## HZO in No. 7, substitutional tantalum impurity at the hafnium site (Ta_Hf), N↑ − N↓ equivalent to 0 μB at q = -3 and 1 μB at q = -4
HSE results
remark: the host itself traps this carrier about as well
ε(4−/3−) − E_v: 5.44 eV
E_c − ε(4−/3−): 0.18 eV

## Mg+Hf co-substituted Al0.75Sc0.25N in the zinc blende structure (cation site fractions: Mg 4.17%, Hf 4.17%), fully relaxed, single Al32Sc12Hf2Mg2N48 SQS
r2SCAN+rVV10 results
mean Al charge state from Bader partitioning, positive for electron loss: 2.48 e
mean Sc charge state from Bader partitioning, positive for electron loss: 1.86 e
mean Mg charge state from Bader partitioning, positive for electron loss: 1.69 e
mean Hf charge state from Bader partitioning, positive for electron loss: 2.30 e
mean N charge state from Bader partitioning, positive for electron loss: -2.29 e

## diffusion of the pair of substitutional As and a vacancy on Si sites along the coincidence interface of tetragonal MoSi2(110) with Si-terminated 3C-SiC(111), 4:9 coincidence cell, rotation angle 0.1°, SiC strained by -2% and -2.3%
GGA-PBEsol results
remark: the same calculation in r2SCAN missed its lab check; an idealized interface
migration barrier E_m, [-111] direction: 1.51 eV
E_m (in-plane, ⊥ [-111]): 1.51 eV
minimum migration barrier over directions, relative to the bulk value: 0.60 eV
migration barrier in the easiest direction minus the bulk's, plus the segregation energy: -0.21 eV

## 2H-phase MoTe2 (P63/mmc) with 3.12% V-for-Mo substitution (dopant concentration 4.1×10²⁰ cm⁻³), bulk layered compound, periodic impurities in the neutral charge state, lattice vectors from r2SCAN+rVV10 before doping, SOC off
r2SCAN on r2SCAN+rVV10 geometries results
remark: not checked against measurements; the sampled k-points may miss some valleys
E_V − E_F: 0.084 eV
ε_c − ε_F: 0.934 eV